## wurtzite aluminum nitride (P6₃mc), native Al interstitial, total spin moment of 1 μB in the +2 charge state and 0 μB in the +1 charge state
DD-r2SCAN results
remark: one charge is never the lowest (negative U); such values missed their lab check
relaxation energy (charge +2, from the geometry of charge +1): 1.35 eV
Huang Rhys factor (charge +2, from the geometry of charge +1): 38
effective phonon energy (charge +2, along the +2/+1 configuration coordinate): 32 meV
relaxation energy (charge +1, from the geometry of charge +2): 1.32 eV
Huang Rhys factor (charge +1, from the geometry of charge +2): 38
effective phonon energy (charge +1, along the +2/+1 configuration coordinate): 31 meV

## wurtzite gallium nitride (P6₃mc), Ge–Li defect pair (Ge_{Ga}–Li_{Ga}), total spin moment of 1 μB in the 0 charge state and 0 μB in the -1 charge state
HISS results
remark: such values missed their lab check
relaxation energy (charge 0, from the geometry of charge -1): 0.84 eV
Huang Rhys factor (charge 0, from the geometry of charge -1): 20
effective phonon energy (charge 0, along the 0/-1 configuration coordinate): 39 meV
relaxation energy (charge -1, from the geometry of charge 0): 0.93 eV
Huang Rhys factor (charge -1, from the geometry of charge 0): 19
effective phonon energy (charge -1, along the 0/-1 configuration coordinate): 45 meV